Calculated properties

At the CCSD(T)//ωB97X-D3(BJ) level, RuBr2⁻ formation by electron attachment to gas-phase RuBr3 with loss of a neutral bromine atom (remark: not checked against measurements) shows a thermodynamic threshold energy at 0 K of -0.85 eV.